DFT results

MoPt₃SSe₄Te₃ (space group Pm) by rev-vdW-DF2 (remark: doubtful: the cell and its end members may not have kept one structure) -> mixing enthalpy with respect to Pm Mo₄SSe₄Te₃ and Pm Pt₄SSe₄Te₃ 84.04 meV per atom